DFT results

r²SCAN predicts that TlBa2O3Br (P4/nmm, No. 129) has a cell volume per atom of 21 Å³/atom.